Q: What does r2SCAN give for Lu<sub>4</sub>Ru<sub>7</sub>Ge<sub>6</sub> (space group Im-3m)?
A: The colour CIELAB (L*) is 78, the colour CIELAB (a*) is 1, the colour CIELAB (b*) is 6 and the colour CIELAB (C*) is 6.